Simulation summary

Crystal; Case; Method; Remark; Bond distance R(W–H) [angstrom]; Smallest bonded W–W distance [angstrom]; d_max(W–W) [angstrom]; Shortest surface–adsorbate W–C distance [angstrom]; Longest W–C bond length to the adsorbate [angstrom]
bare W(110); "surface W atom (bonded to H and 10 W, and to 2 C of the adsorbate; 0.1 Å above the adsorbate-free surface's top heavy atom) beside intact adsorbed (2,4-dimethylpentadienyl)(ethylcyclopentadienyl)ruthenium, coverage 0.88 per nm²"; r2SCAN+rVV10; partly dissociated, with a bond stretched by over 18%; 2.09; 2.73; 3.17; 2.39; 2.52